Calculated properties

We ran r2SCAN+rVV10 on tetragonal SrYbCd2Bi4 (I4mm) and found that its Vzz(Sr) is 1.35 ×10²¹ V/m², its ηQ(Sr) is 0.00, its absolute value of eQV_zz/h at the strontium nucleus is 9.92 MHz, its maximum strontium nuclear quadrupole resonance (NQR) frequency is 1.65 MHz, its Vzz(Cd) is -2.39 ×10²¹ V/m² and its ηQ(Cd) is 0.13.

When orthorhombic Fe3Pt5 (Cmmm) is calculated with r²SCAN, the formation energy from the elements is -0.3 eV atom⁻¹.

When tetragonal FeRh2Zn (P4/mmm) is calculated with r²SCAN, the slope of ln(magnetic moment) vs. ln(volume) is 0.33 and the bulk modulus of elasticity is 207 GPa.

We ran r2SCAN+U on monoclinic V(PO4)Cl (C2/c) and found that its computed energy gap is 1.2 eV.

When orthorhombic Sc2NiPtGa4 (Amm2) is calculated with r²SCAN, the imaginary part of the interband dielectric function at 0.5 eV is 42, the imaginary part of the interband dielectric function at 0.75 eV is 25, the imaginary part of the interband dielectric function at 1 eV is 23, the imaginary part of the interband dielectric function at 1.25 eV is 25, the imaginary part of the interband dielectric function at 1.5 eV is 26 and the imaginary part of the interband dielectric function at 2 eV is 20.

We ran r²SCAN on Ca2InGaO5 (Cmc21) and found that its mean Ca Bader volume is 11.7 Å^3, its mean In Bader volume is 11.9 Å^3, its mean Ga Bader volume is 8.9 Å^3 and its mean O Bader volume is 14.3 Å^3.

We ran r²SCAN on tetragonal EuClF (P4/nmm) and found that its Vzz(Eu) is 0.91 ×10²¹ V/m², its ηQ(Eu) is 0.00, its absolute value of eQV_zz/h at the europium nucleus is 19.8 MHz, its maximum europium nuclear quadrupole resonance (NQR) frequency is 5.93 MHz, its Vzz(Cl) is -1.63 ×10²¹ V/m² and its ηQ(Cl) is 0.00.

When triclinic Ba2B10O17 (P-1) is calculated with r²SCAN, the conduction-band effective mass at 22° from [110] is 0.64 m0, the conduction-band effective mass at 15° from [10−1] is 0.74 m0 and the conduction-band effective mass at 18° from [1−11] is 0.92 m0.

We ran r²SCAN on tetragonal YTi2Ge2 (I4/mmm) and found that its volume-specific absorption cross-section σ_abs/V of a small sphere in H₂O (400–700 nm) is 15 μm²/μm³ and its volume-specific absorption cross-section σ_abs/V of a small sphere in H₂O (700–1350 nm) is 5.3 μm²/μm³.

We ran r²SCAN on orthorhombic Sr2IrAuIn4 (Amm2) and found that its shortest Ir–In bond length is 2.76 Å, its shortest Au–In bond length is 2.85 Å, its shortest Sr–Ir bond length is 3.10 Å and its shortest Sr–Au bond length is 3.16 Å.

When cubic CaPd4Ag (F-43m) is calculated with r²SCAN, the imaginary part of the interband dielectric function at 3 eV is 9.2 and the imaginary part of the interband dielectric function at 5 eV is 4.1.

When monoclinic BaGa2ZrCl8 (P2/m) is calculated with HSE06, the computed energy gap is 2.9 eV.